{"compound": "transition state for diffusion of B into the Si-terminated tetragonal MoSi2(112) surface", "system": "1.2 B atoms/nm², between its most stable site on the surface and that up to 2.15 Å deep", "method": "rev-vdW-DF2", "B height above the topmost atoms of the clean surface [angstrom]": -0.13, "nearest-neighbor B–Si distance [angstrom]": 2.01, "nearest-neighbor B–Mo distance [angstrom]": 2.20, "Bader effective charge of B [e]": -1.34}
{"compound": "single B_Si defect in the first atomic layer of Ti5Si3(0001) (Si/Ti termination)", "method": "rev-vdW-DF2", "B height above the topmost atoms of the clean surface [angstrom]": -0.39, "distance of B from the ideal lattice position [angstrom]": 0.50, "nearest-neighbor B–Ti distance [angstrom]": 2.22, "Bader effective charge of B [e]": -1.57, "largest shift in a host atom's position [angstrom]": 0.32}
{"compound": "B substituting for one Zr atom at a depth of 1.1 Å in Si-terminated ZrSi2(021)", "system": "axes c < a < b, B relaxes off the site", "method": "rev-vdW-DF2", "remark": "metastable, as a structure with a displaced host atom lies over 1 eV lower", "B height above the topmost atoms of the clean surface [angstrom]": 0.11, "distance of B from the ideal lattice position [angstrom]": 2.05, "nearest-neighbor B–Si distance [angstrom]": 1.90, "Bader effective charge of B [e]": -1.38, "largest shift in a host atom's position [angstrom]": 0.29}
{"compound": "B_Al defect in the first atomic plane of the Al-terminated (001) facet of θ-CuAl2", "system": "B relaxes off the site", "method": "rev-vdW-DF2", "B height above the topmost atoms of the clean surface [angstrom]": -0.83, "distance of B from the ideal lattice position [angstrom]": 0.88, "nearest-neighbor B–Al distance [angstrom]": 2.16, "nearest-neighbor B–Cu distance [angstrom]": 2.26, "Bader effective charge of B [e]": -1.88, "largest shift in a host atom's position [angstrom]": 0.30}
{"compound": "single boron solute atom on a substitutional site 3.6 Å below the (100) surface of copper", "method": "rev-vdW-DF2", "B height above the topmost atoms of the clean surface [angstrom]": -3.54, "distance of B from the ideal lattice position [angstrom]": 0.44, "nearest-neighbor B–Cu distance [angstrom]": 2.23, "Bader effective charge of B [e]": -0.26, "largest shift in a host atom's position [angstrom]": 0.18}
{"compound": "B_Si in NiSi2(111) (Si termination, depth 3.0 Å)", "method": "rev-vdW-DF2", "B height above the topmost atoms of the clean surface [angstrom]": -3.22, "distance of B from the ideal lattice position [angstrom]": 0.18, "nearest-neighbor B–Ni distance [angstrom]": 2.21, "nearest-neighbor B–Si distance [angstrom]": 2.56, "Bader effective charge of B [e]": -0.08, "largest shift in a host atom's position [angstrom]": 0.29}
{"compound": "B in place of one Si atom in the top plane of the Si-terminated MnP-type RhSi(011) surface", "system": "axes b < a < c", "method": "rev-vdW-DF2", "B height above the topmost atoms of the clean surface [angstrom]": -0.45, "distance of B from the ideal lattice position [angstrom]": 0.46, "nearest-neighbor B–Rh distance [angstrom]": 2.17, "nearest-neighbor B–Si distance [angstrom]": 2.32, "Bader effective charge of B [e]": 0.01, "largest shift in a host atom's position [angstrom]": 0.10}
{"compound": "B adsorbed on Ru(0001)", "system": "1.7 B atoms/nm², most stable site", "method": "rev-vdW-DF2", "B height above the topmost atoms of the clean surface [angstrom]": 1.22, "nearest-neighbor B–Ru distance [angstrom]": 2.02, "Bader effective charge of B [e]": 0.08}
{"compound": "substitutional B at a lattice site 5.2 Å below the ferromagnetic Ni(100) surface", "method": "rev-vdW-DF2", "B height above the topmost atoms of the clean surface [angstrom]": -5.22, "distance of B from the ideal lattice position [angstrom]": 0.40, "nearest-neighbor B–Ni distance [angstrom]": 2.16, "Bader effective charge of B [e]": -0.10, "change in the slab's magnetic moment [μB]": -2.1, "largest shift in a host atom's position [angstrom]": 0.13}
{"compound": "single B-for-Si substitution 3.4 Å under the mixed Si–Ti termination of TiSi(210)", "system": "axes b < c < a", "method": "rev-vdW-DF2", "B height above the topmost atoms of the clean surface [angstrom]": -3.40, "distance of B from the ideal lattice position [angstrom]": 0.13, "nearest-neighbor B–Si distance [angstrom]": 2.18, "nearest-neighbor B–Ti distance [angstrom]": 2.38, "Bader effective charge of B [e]": -1.48, "largest shift in a host atom's position [angstrom]": 0.20}
{"compound": "single substitutional B impurity in the surface plane of Pt(111)", "system": "B relaxes off the site", "method": "rev-vdW-DF2", "B height above the topmost atoms of the clean surface [angstrom]": -0.89, "distance of B from the ideal lattice position [angstrom]": 1.84, "nearest-neighbor B–Pt distance [angstrom]": 2.03, "Bader effective charge of B [e]": 0.67, "largest shift in a host atom's position [angstrom]": 0.24}
{"compound": "single B-for-Al substitution 2.2 Å under the mixed Al–Rh termination of RhAl(110)", "method": "rev-vdW-DF2", "B height above the topmost atoms of the clean surface [angstrom]": -1.70, "distance of B from the ideal lattice position [angstrom]": 0.73, "nearest-neighbor B–Rh distance [angstrom]": 2.08, "nearest-neighbor B–Al distance [angstrom]": 2.45, "Bader effective charge of B [e]": 0.15, "largest shift in a host atom's position [angstrom]": 0.15}
{"compound": "TS for inward diffusion of B at Al-terminated Al3Ta(110)", "system": "1.4 B atoms/nm², between its most stable site up to 2.15 Å deep and that 2.15 to 5 Å deep", "method": "rev-vdW-DF2", "B height above the topmost atoms of the clean surface [angstrom]": -4.75, "nearest-neighbor B–Al distance [angstrom]": 1.93, "nearest-neighbor B–Ta distance [angstrom]": 2.17, "Bader effective charge of B [e]": -2.27}
{"compound": "B in place of one Al atom 4.1 Å below the Al/Co-terminated CoAl(110) surface", "method": "rev-vdW-DF2", "B height above the topmost atoms of the clean surface [angstrom]": -4.13, "distance of B from the ideal lattice position [angstrom]": 0.01, "nearest-neighbor B–Co distance [angstrom]": 2.22, "Bader effective charge of B [e]": -0.26, "largest shift in a host atom's position [angstrom]": 0.22}
{"compound": "B in place of one N atom 0.8 Å below the N-terminated ε-TaN(10-11) surface", "method": "rev-vdW-DF2", "B height above the topmost atoms of the clean surface [angstrom]": -0.53, "distance of B from the ideal lattice position [angstrom]": 0.36, "nearest-neighbor B–Ta distance [angstrom]": 2.17, "Bader effective charge of B [e]": -1.23, "largest shift in a host atom's position [angstrom]": 0.18}
{"compound": "single boron solute atom on a substitutional site 0.7 Å below the (111) surface of molybdenum", "method": "rev-vdW-DF2", "B height above the topmost atoms of the clean surface [angstrom]": -1.06, "distance of B from the ideal lattice position [angstrom]": 0.33, "nearest-neighbor B–Mo distance [angstrom]": 2.35, "Bader effective charge of B [e]": -0.82, "largest shift in a host atom's position [angstrom]": 0.22}
{"compound": "single B-for-Co substitution 3.8 Å under the mixed Co–Si termination of CoSi2(110)", "method": "rev-vdW-DF2", "B height above the topmost atoms of the clean surface [angstrom]": -3.83, "distance of B from the ideal lattice position [angstrom]": 0.03, "nearest-neighbor B–Si distance [angstrom]": 2.27, "Bader effective charge of B [e]": -1.41, "largest shift in a host atom's position [angstrom]": 0.11}
{"compound": "one boron atom incorporated on the scandium sublattice of Al3Sc at 4.9 Å below the Al/Sc-terminated (111) face", "system": "B relaxes off the site", "method": "rev-vdW-DF2", "B height above the topmost atoms of the clean surface [angstrom]": -3.90, "distance of B from the ideal lattice position [angstrom]": 1.71, "nearest-neighbor B–Al distance [angstrom]": 2.11, "nearest-neighbor B–Sc distance [angstrom]": 2.39, "Bader effective charge of B [e]": -2.68, "largest shift in a host atom's position [angstrom]": 0.12}
{"compound": "atomic boron occupying a subsurface interstice of cobalt/silicon-terminated CoSi(100)", "system": "1.3 B atoms/nm², most stable site 2.15 to 4.3 Å deep", "method": "rev-vdW-DF2", "remark": "metastable, as a structure with a displaced host atom lies lower", "B height above the topmost atoms of the clean surface [angstrom]": -3.43, "nearest-neighbor B–Si distance [angstrom]": 1.97, "nearest-neighbor B–Co distance [angstrom]": 1.99, "Bader effective charge of B [e]": -1.19}
{"compound": "single boron solute atom on a substitutional site 4.0 Å below the (110) surface of rhodium", "system": "B relaxes off the site", "method": "rev-vdW-DF2", "B height above the topmost atoms of the clean surface [angstrom]": -4.67, "distance of B from the ideal lattice position [angstrom]": 1.02, "nearest-neighbor B–Rh distance [angstrom]": 2.08, "Bader effective charge of B [e]": 0.29, "largest shift in a host atom's position [angstrom]": 0.07}
{"compound": "B substituting for one Ir atom 0.7 Å beneath the stepped Ir(211) surface", "system": "B relaxes off the site", "method": "rev-vdW-DF2", "B height above the topmost atoms of the clean surface [angstrom]": -1.52, "distance of B from the ideal lattice position [angstrom]": 1.09, "nearest-neighbor B–Ir distance [angstrom]": 2.08, "Bader effective charge of B [e]": 0.34, "largest shift in a host atom's position [angstrom]": 0.11}
{"compound": "B in place of one Ti atom 1.0 Å below the Si-terminated C49-TiSi2(021) surface", "system": "axes a < c < b, B relaxes off the site", "method": "rev-vdW-DF2", "remark": "the real surface would probably be partly covered by its own adatoms; a host atom moved far off its site; metastable, as a structure with a displaced host atom lies lower", "B height above the topmost atoms of the clean surface [angstrom]": -1.12, "distance of B from the ideal lattice position [angstrom]": 0.98, "nearest-neighbor B–Si distance [angstrom]": 2.03, "Bader effective charge of B [e]": -1.60, "largest shift in a host atom's position [angstrom]": 1.23}
{"compound": "single B-for-Ni substitution 1.7 Å under the mixed Ni–Si termination of NiSi(111)", "system": "axes b < a < c, B relaxes off the site", "method": "rev-vdW-DF2", "B height above the topmost atoms of the clean surface [angstrom]": -0.26, "distance of B from the ideal lattice position [angstrom]": 2.25, "nearest-neighbor B–Si distance [angstrom]": 2.04, "nearest-neighbor B–Ni distance [angstrom]": 2.06, "Bader effective charge of B [e]": -0.98, "largest shift in a host atom's position [angstrom]": 0.33}
{"compound": "B_Ni substitutional defect 0.7 Å beneath the Ni-terminated (100) surface of δ-Ni2Si", "system": "axes b < a < c", "method": "rev-vdW-DF2", "B height above the topmost atoms of the clean surface [angstrom]": -0.91, "distance of B from the ideal lattice position [angstrom]": 0.36, "nearest-neighbor B–Si distance [angstrom]": 2.10, "nearest-neighbor B–Ni distance [angstrom]": 2.11, "Bader effective charge of B [e]": -0.62, "largest shift in a host atom's position [angstrom]": 0.42}